tetragonal SrAu2Ga2 (space group P4/nmm, #129), (112) slab, AuGa termination above Sr2Au2Ga2 by r2SCAN -> azimuthally averaged tensile surface stress 0.8 N/m
K3Ta2S11 (space group C2/c), (001) surface, ending in S (out of KS2) over KS (out of KS2) and K by r2SCAN+rVV10 -> azimuthally averaged tensile surface stress 0.1 N/m
tetragonal AuAlSe2 (space group P42/m, #84), (100) slab, a half layer of Au termination above Se by r2SCAN+rVV10 -> azimuthally averaged tensile surface stress 0.2 N/m
rhombohedral HfTiN2 (space group R-3m, #166), (10-14) slab, HfTiN2 termination above HfTiN2 by r2SCAN -> azimuthally averaged tensile surface stress 4.3 N/m
tetragonal SrPtAuSn2 (space group P4/nmm, #129), (100) slab, SrPtAuSn2 termination above SrPtAuSn2 by r2SCAN -> azimuthally averaged tensile surface stress 1.8 N/m
SrLaGa3 (space group Cmcm), (130) surface, ending in Ga over Ga and La by r2SCAN -> azimuthally averaged tensile surface stress -0.2 N/m
monoclinic Ag2HgSnSe2S2 (space group C2, #5), (100) slab, Ag termination above Se by r2SCAN+rVV10 -> azimuthally averaged tensile surface stress 0.2 N/m
kappa-phase Zr9Mo4B, (10-11) slab, a half layer of Mo termination above Zr by r2SCAN -> azimuthally averaged tensile surface stress 1.9 N/m
monoclinic BaSrCuO3 (space group C2/m, #12), (001) slab, Ba termination above O by r2SCAN (remark: The ionisation energy lies outside the usual range, so it may be wrong) -> azimuthally averaged tensile surface stress 1.2 N/m
La3Pt4Ga4 (space group Immm), (011) surface, ending in LaGa over Pt by r2SCAN -> azimuthally averaged tensile surface stress 1.5 N/m
orthorhombic Sr2Au2Bi (space group Cmmm, #65), (041) slab, Au termination above Sr2Bi by r2SCAN+rVV10 -> azimuthally averaged tensile surface stress 0.7 N/m
tetragonal Mn3GeC (space group I4/mcm, #140), (101) slab, a half layer of C termination above Mn by r2SCAN -> azimuthally averaged tensile surface stress 0.3 N/m
Ca5Au2 (space group C2/c), (100) surface, ending in Ca over Au by r2SCAN -> azimuthally averaged tensile surface stress 0.5 N/m
tetragonal RhO2 (space group P42/mnm, #136), (101) slab, O termination above Rh by r2SCAN -> azimuthally averaged tensile surface stress 1.1 N/m
orthorhombic TiIrGe (space group Pnma, #62), (101) slab, Ge termination above Ti by r2SCAN -> azimuthally averaged tensile surface stress 1.4 N/m
orthorhombic BaRhIn3 (space group Cmmm, #65), (110) slab, a half layer of In termination above In and Ba by r2SCAN -> azimuthally averaged tensile surface stress 0.7 N/m